{"formula": "Sb3As5Se12", "sg": "Pm", "xc": "r2SCAN+D3(BJ)", "conduction-band effective mass [mₑ]": 0.34}
{"formula": "Ba2SrSi3O9", "sg": "#166", "xc": "PBEsol+D3", "conduction-band effective mass [mₑ]": 0.41}